Computed values

| Crystal | Space group | Case | Method | PL band width W(300 K) for hole capture by the 0 state [eV] |
|---|---|---|---|---|
| K2ZrGe2O7 | C2/c | Nb on Zr's site | r2SCAN with HSE06 band edges | 0.70 |